{"compound": "amorphous Al2O3 with 7.2 OH per nm²", "system": "reaction Ru(tmm)(CO)3 → Ru(tmm)(CO)2* + CO (Ru(tmm)(CO)3 = tricarbonyl(trimethylenemethane)ruthenium) at a full inhibitor layer of ethanol (bound by EtOH + OH* → C2H5O* + H2O; 5.4 per nm²), less one molecule per cell,, 1.11 nm² cell, gas at 10 Pa", "method": "transition-state theory on optB88-vdW//r²SCAN+rVV10", "remark": "not checked against measurements; a product has no bond to the surface, and might desorb; no saddle was found; one patch of a glass that a learned potential made; the products lie above the transition state; the slab has a lower form; with estimated vibrations", "log10 of net reaction events per site per second at 150 °C, disregarding competing reactions": -20.9, "log10 of net reaction events per site per second at 250 °C, disregarding competing reactions": -16.8, "log10 of net reaction events per site per second at 350 °C, disregarding competing reactions": -14.0}
{"compound": "clean Ru(0001)", "system": "reaction Hf(NMe2)4 → Hf(NMe2)3* + NMe2* (Hf(NMe2)4 = tetrakis(dimethylamido)hafnium) at a full inhibitor layer of CF3COOH (bound by CF3COOH → C2O2F3* + ½ H2; 6.3 per nm²), less one molecule per cell,, 1.57 nm² cell, gas at 10 Pa", "method": "transition-state theory on r²SCAN+rVV10", "remark": "not checked against measurements; the adsorbed precursor is ionized, so this holds only at about one per cell; the inhibitors move aside, over an unknown barrier; with estimated vibrations", "log10 of net reaction events per site per second at 150 °C, disregarding competing reactions": -15.4, "log10 of net reaction events per site per second at 250 °C, disregarding competing reactions": -13.7, "log10 of net reaction events per site per second at 350 °C, disregarding competing reactions": -12.6}
{"compound": "a-SiO2 with an OH site density of 4.1 sites/nm²", "system": "reaction [C4H12NSi]* + Mo(C6H6)2 → [C4H12NSi]Mo(C6H6)* + C6H6 at a full inhibitor layer of bis(dimethylamino)dimethylsilane (bound by SiMe2(NMe2)2 + H* → SiC4H12N* + C2H7N; 2.1 per nm²), less one molecule per cell,, 1.45 nm² cell, gas at 10 Pa", "method": "transition-state theory on rev-vdW-DF2//r²SCAN+rVV10", "remark": "not checked against measurements; a structure isn't fully relaxed; from a constrained structure, not a true saddle; one patch of a glass that a learned potential made; the reference layer relaxed to a lower form; the slab has a lower form; with estimated vibrations", "log10 of net reaction events per site per second at 150 °C, disregarding competing reactions": -24.4, "log10 of net reaction events per site per second at 250 °C, disregarding competing reactions": -19.9, "log10 of net reaction events per site per second at 350 °C, disregarding competing reactions": -16.7}
{"compound": "a-Si3N4 surface bearing 4.3 NH2 groups and 4.3 NH groups per nm²", "system": "reaction [C5H7O2]* + HfCp(NMe2)3 → NMe2* + [C5H7O2]Hf(C5H5)(NMe2)2 (HfCp(NMe2)3 = (cyclopentadienyl)tris(dimethylamido)hafnium) at a full inhibitor layer of acetylacetone (enol) (bound by Hacac + NH2* → C5H7O2* + NH3; 3.4 per nm²), 1.16 nm² cell, gas at 10 Pa", "method": "transition-state theory on r²SCAN+rVV10", "remark": "not checked against measurements; a structure isn't fully relaxed; from a constrained structure, not a true saddle; its edge-sharing tetrahedra may be unusually reactive; one patch of a glass that a learned potential made; other bonds change too; the final products' energy is unknown; the slab has a lower form; with estimated vibrations", "log10 of net reaction events per site per second at 150 °C, disregarding competing reactions": -60.1, "log10 of net reaction events per site per second at 250 °C, disregarding competing reactions": -49.4, "log10 of net reaction events per site per second at 350 °C, disregarding competing reactions": -42.2}
{"compound": "clean Co(0001)", "system": "reaction Ru(EtCp)2 → C14H17Ru* + H* (by C-H scission; Ru(EtCp)2 = bis(ethylcyclopentadienyl)ruthenium) at a full inhibitor layer of ethanol (bound by EtOH → C2H5O* + ½ H2; 5.4 per nm²), 1.47 nm² cell, gas at 10 Pa", "method": "transition-state theory on rev-vdW-DF2//r²SCAN+rVV10", "remark": "not checked against measurements; a product has no bond to the surface, and might desorb; an unconfirmed saddle; assumes that the H is carried off; the inhibitors move aside, over an unknown barrier; with estimated vibrations", "log10 of net reaction events per site per second at 150 °C, disregarding competing reactions": -27.0, "log10 of net reaction events per site per second at 250 °C, disregarding competing reactions": -22.1, "log10 of net reaction events per site per second at 350 °C, disregarding competing reactions": -18.7}
{"compound": "a-HfO2 with an OH site density of 6.7 sites/nm²", "system": "reaction Hf(NMe2)4 → HfC8H24N4(H)* (in which the surface's O-H bond parts, with what it took from the surface in brackets; Hf(NMe2)4 = tetrakis(dimethylamido)hafnium) at a full inhibitor layer of aniline (bound by aniline + OH* → C6H6N* + H2O; 4.2 per nm²), less one molecule per cell,, 1.19 nm² cell, gas at 10 Pa", "method": "transition-state theory on optB88-vdW//r²SCAN+rVV10", "remark": "not checked against measurements; from a constrained structure, not a true saddle; one patch of a glass that a learned potential made; the product can fall back, so it assumes a further step that takes 1 s; with estimated vibrations", "log10 of net reaction events per site per second at 150 °C, disregarding competing reactions": -4.7, "log10 of net reaction events per site per second at 250 °C, disregarding competing reactions": -7.8, "log10 of net reaction events per site per second at 350 °C, disregarding competing reactions": -9.9}
{"compound": "clean W(110)", "system": "reaction HfCp(OMe)3 → HfC8H12O3* + H* + H* (in which further bonds part too; HfCp(OMe)3 = (cyclopentadienyl)trimethoxohafnium), 1.13 nm² cell, gas at 10 Pa", "method": "transition-state theory on rev-vdW-DF2//r²SCAN+rVV10", "remark": "this method missed its lab check on sticking probabilities; other bonds change too; with estimated vibrations", "log10 of net reaction events per site per second at 150 °C, disregarding competing reactions": 4.1, "log10 of net reaction events per site per second at 250 °C, disregarding competing reactions": 4.1, "log10 of net reaction events per site per second at 350 °C, disregarding competing reactions": 4.1, "log10 of net reaction events per site per second at 450 °C, disregarding competing reactions": 4.0}
{"compound": "clean Cu(111)", "system": "reaction [CH3S]* + Ru(EtCp)2 → EtCp* + [CH3S]Ru(EtCp) (Ru(EtCp)2 = bis(ethylcyclopentadienyl)ruthenium) at a full inhibitor layer of methanethiol (bound by MeSH → CH3S* + ½ H2; 6.1 per nm²), less one molecule per cell,, 1.48 nm² cell, gas at 10 Pa", "method": "transition-state theory on rev-vdW-DF2//r²SCAN+rVV10", "remark": "not checked against measurements; a lower path may exist; from a constrained structure, not a true saddle; the products lie above the transition state; with estimated vibrations", "log10 of net reaction events per site per second at 150 °C, disregarding competing reactions": -28.9, "log10 of net reaction events per site per second at 250 °C, disregarding competing reactions": -22.8, "log10 of net reaction events per site per second at 350 °C, disregarding competing reactions": -18.7}